DFT results

Task: estimate the DFT-r2SCAN result for AsNb6S6Se (Pm, No. 6).
Answer: net spin moment 0.0 μB/atom

Task: estimate the r2SCAN+rVV10 result for Ga31Sb16Sn8Te8W (Cm, No. 8).
Answer: ΔE_f -0.1 eV/atom